KBiSSe (R3m), R3m order with 50% unlike pairs by r²SCAN-L (remark: doubtful: it includes the strain energy of another functional's geometry) -> energy measured from that of the R3m ordering with an unlike-pair fraction of 33% 0.655 meV per atom
KBiSTe (No. 8) by DFT (r2SCAN) -> energy measured from that of the R3m ordering with an unlike-pair fraction of 33% 77.89 meV per atom